DFT results

reaction NbH3(cyclo[CCHCHCHCH])(Cp)* → NbH3(Cp)* + cyclo[CCHCHCHCH]* on Si-terminated NbSi2(10-12)
functional: rev-vdW-DF2
remark: this method puts whole depositions too far uphill; the surface itself rearranges
energy of reaction with all species adsorbed separately: -1.11 eV